{"compound": "amorphous InGaZnO4", "system": "O atom (bonded to 1 In, 1 Ga and 2 Zn; 2.94 Å from the defect) at interstitial H (charge -1; as a hydroxyl; nearest metals Zn at 2.6 Å, Zn at 2.7 Å, In at 2.7 Å, Ga at 3.1 Å and Ga at 3.3 Å)", "method": "r²SCAN", "remark": "not checked against measurements; a learned potential made the glass; metals trap two of the electrons, and in HSE06 such forms are almost never as stable as charge +1; includes a lasting rearrangement of the glass; without the cell's charged background, about 0.2 eV higher per unit of positive charge; with the core hole its sign may differ", "initial-state contribution to the O 1s binding energy shift from the average over O atoms in the defect-free film [eV]": 0.05, "O 1s binding energy shift without final-state effects, relative to the same atom in the absence of the defect [eV]": 0.27}